Calculated properties

Formula; Space group; Method; Result
Br6 Eu1 Fr2 Na1; No. 225; r2SCAN+rVV10; formation enthalpy -1.95 eV atom⁻¹
Ni4 Rh5; No. 139; r2SCAN meta-GGA; "average Bader charge of Ni 0.15 e; average Bader charge of Rh -0.12 e"